Mg2NiO3S (Amm2, orthorhombic) by PBEsol+U (remark: doubtful: it includes the strain energy of another functional's geometry) → energy of mixing from Mg2NiO4 and Mg2NiS4 in the Cmmm structure -20.89 meV/atom